formula; space group; system; functional; remark; result
wurtzite GaBi; P63mc; -; PBE+D4; doubtful; density of states within about 0.2 eV of the Fermi level 0.062 states/eV per atom
RuCuAl; No. 216; (111)-plane biaxial strain: +3%; DFT (r2SCAN); -; volume 15.1 Å³ per atom
Ru2P; No. 225; -; DFT (PBEsol); without LO-TO splitting; top optical phonon 370 cm⁻¹
InGa6AlN8; No. 111; (001)-plane biaxial strain: +1.2%; DFT (PBE); -; "lattice constant a 4.648 Å; lattice constant c 9.047 Å; density 5.710 g/cm³; mean distance to the nearest neighbour 1.970 Å; shortest distance from N to its first shell of neighbours 1.916 Å; longest distance from N to its first shell of neighbours 2.142 Å"
Li3MnFe2O6; C2/m; -; PBE+U; -; net moment 0.00 μB per atom
CsCl-type TiCu; -; -; DFT (PBE); doubtful: it includes the strain energy of another functional's geometry; energy relative to the P-6m2 structure -165.6 meV/atom
kappa-phase Hf9W4S; -; (0001)-plane biaxial strain: -1%; DFT (PBEsol); -; strain normal to the (0001) plane 0.956 %
GeCO4; No. 5; -; DFT (PBE); -; mean distance from the Ge site to its 4 nearest neighbours 1.770 Å
Ga2AlP3; No. 119; (001)-plane biaxial strain: -0.8%; DFT (PBE); -; strain normal to the (001) plane 0.709 %
K2Ag2SeTe; No. 99; (001) biaxial strain, ε∥ = +2%, ε⊥ = 0; hybrid DFT (HSE06); -; calculated band gap 1.22 eV
TaMoC2; No. 12; -; MACE-MPA-0 (machine-learned potential); without LO-TO splitting; top optical phonon 663 cm⁻¹
CdZnSe2; No. 156; -; GLLB-SC; -; mean electron mass 0.11 electron masses